| crystal | system | method | remark | common logarithm of the rate in s⁻¹ per empty site for crossing the barrier from the gas at 1 Torr and 25 °C | common logarithm of the rate in s⁻¹ per empty site for crossing the barrier from the gas at 1 Torr and 250 °C | common logarithm of the rate in s⁻¹ per empty site for crossing the barrier from the gas at 1 Torr and 600 °C | log10(k/s⁻¹) for barrier crossing from the adsorbed state at 25 °C | log10(k/s⁻¹) for barrier crossing from the adsorbed state at 250 °C | log10(k/s⁻¹) for barrier crossing from the adsorbed state at 600 °C |
|---|---|---|---|---|---|---|---|---|---|
| amorphous SiO2 with a surface concentration of 1.4 free –OH sites/nm² | etch step (*O)SiF3 + HCl(g) → *OH + SiClF3(g) (HCl breaking the last Si-O back bond; once the site has reacted with 2 HF), initial coordination shell of the reacting Si: 3 F at 1.56, 1.57 and 1.58 Å plus 1 O at 1.59 Å, scissile bond 1.59 Å, supercell area 1.45 nm² | transition-state theory on r2SCAN+rVV10 | this method missed its lab check on barriers; one patch of a glass that a learned potential made; one site of one small amorphous model; the surface is metastable, as it has a lower form | -13.2 | -6.8 | -3.2 | -7.8 | 0.3 | 4.5 |
| H/Si(111) at a coverage of one H on every top-layer Si atom | etch step (*Si)3Si(OCH3) + HF(g) → (*Si)2SiF(OCH3) + *SiH (HF breaking the Si-Si back bond), simulation cell of 1.15 nm² | transition-state theory on HSE06-D3(BJ)//r2SCAN+rVV10 with a CCSD(T) cluster correction | r2SCAN+rVV10 missed its lab check on barriers | -28.1 | -14.8 | -7.6 | -23.8 | -8.3 | 0.1 |